First-principles data

1. ordered Hf₃In₀.₅Al₀.₅ (P4/mmm): DFT-r2SCAN mean Bader basin volume (Hf) 19.8 Å³, mean Bader basin volume (In) 26.1 Å³, mean Bader basin volume (Al) 21.5 Å³
2. ScPt₇Ge₂ (I4/mmm): DFT-r2SCAN mean Bader basin volume (Sc) 9.2 Å³, mean Bader basin volume (Pt) 18.8 Å³, mean Bader basin volume (Ge) 10.9 Å³